[HSEsol+SOC] CdHgSTe (Pm, No. 6): computed widest gap near the Fermi level = 0.265 eV, computed gap between filled and empty levels = 0.265 eV
[ωB97X] ordered Ga0.875Al0.125N (P3m1, No. 156): computed widest gap near the Fermi level = 8.426 eV, computed gap between filled and empty levels = 8.426 eV